Calculated properties

Compound & Space group & System & Method & Result & expt. \\
\hline
Pb$_{6}$GeO$_{8}$ & F-43m, No. 216 & - & r2SCAN meta-GGA & incompressibility 32 GPa & - \\
LaNi$_{3}$Zn$_{2}$ & P6/mmm, No. 191 & - & r2SCAN meta-GGA & formation energy -0.34 eV per atom & - \\
Pt$_{3}$Ge$_{4}$ & R-3m, No. 166 & interstitial He & r2SCAN meta-GGA & He–host binding energy for a single guest atom -1.04 eV; ΔV$_{rel}$(He_i) 6.9 Å³; Δμ$_{tot}$ of the cell upon incorporation of a single He atom 0.00 μB & - \\
GaV$_{3}$O$_{8}$ & Cm, No. 8 & - & HSE06 hybrid DFT & maximum magnetic moment on an individual atom 0.70 μB; magnetic polarization J 0.00 T; ferromagnetic stabilization energy relative to the lowest competing magnetic order -19 meV per magnetic atom & - \\
Ag$_{2}$Hg$_{2}$Te$_{3}$O$_{12}$ (0 0 1) surface & P2$_{1}$/c, No. 14 & - & r2SCAN meta-GGA & IP 6.63 eV & - \\
ScNi$_{2}$Si$_{2}$ (1 0 3) surface & I4/mmm, No. 139 & no spin & r2SCAN meta-GGA & γ$_{surf}$ 1.63 J/m2 & - \\
CeRhZn$_{2}$ (1 3 1) surface & Cmcm, No. 63 & - & r2SCAN meta-GGA & γ$_{surf}$ 1.26 J/m2 & - \\
YZr$_{4}$N$_{4}$ & I4/m, No. 87 & - & r²SCAN+rVV10 & shear modulus 129 GPa; elastic modulus (E) 320 GPa & - \\
Sc$_{3}$Fe$_{2}$Si$_{3}$ & Cmcm, No. 63 & - & r2SCAN meta-GGA & maximum magnetic moment on an individual atom 1.81 μB; magnetic polarization J 0.00 T; magnitude of the spin polarisation P at the Fermi energy 0.00 %; ferromagnetic stabilization energy relative to the lowest competing magnetic order -85 meV per magnetic atom & - \\
UPt$_{2}$Si & Cmcm, No. 63 & - & r2SCAN meta-GGA & maximum magnetic moment on an individual atom 2.07 μB; magnetic polarization J 0.00 T; magnitude of the spin polarisation P at the Fermi energy 0.00 %; ferromagnetic stabilization energy relative to the lowest competing magnetic order -32 meV per magnetic atom & - \\
Hf$_{2}$Ni & C2/m, No. 12 & - & r2SCAN meta-GGA & calculated band gap E$_{g}$ 0.00 eV & Hf2Ni (C16, I4/mcm): band gap 0 eV (a metal, no gap) \\
Mo$_{2}$BeB (1 1 3) surface & Amm2, No. 38 & - & r2SCAN meta-GGA & γ$_{surf}$ 3.56 J/m2 & - \\
Zr$_{2}$Te$_{3}$ (2-1-16) surface & R-3, No. 148 & - & r²SCAN+rVV10 & workfunction 4.06 eV & - \\
wolframite InNbO$_{4}$ (0 1 0) surface & - & - & band alignment (HSE06, as a correction to r²SCAN+rVV10) & HSE06 carrier barrier min(ΔE$_{c}$, ΔE$_{v}$) from Si 1.24 eV; energy barrier for hole transfer from silicon at the most stable face with the HSE06 hybrid functional 2.47 eV; CBO vs Si (HSE06, most stable facet) 1.24 eV & - \\
ScZr$_{2}$Bi & Cmcm, No. 63 & - & a learned potential, on slabs that it relaxed and DFT didn't & weighted surface energy ⟨γ⟩ from the Wulff construction (slabs optimised with an ML potential, not with DFT) 1.27 J/m2; surface area share of the dominant form in the equilibrium morphology (slabs relaxed by ML potential, not DFT) 36 %; equilibrium crystal shape (ECS) flatness (slabs relaxed by ML potential, not DFT) 1.537; elongation of the Wulff polyhedron based on surface slabs relaxed by a machine-learned force field instead of DFT 1.01; Wulff shape sphericity (MLIP-relaxed slabs, no DFT relaxation) 0.90 & - \\
RhSbAs (1 0 0) surface & P2$_{1}$/c, No. 14 & - & r²SCAN+rVV10 & workfunction 4.95 eV & - \\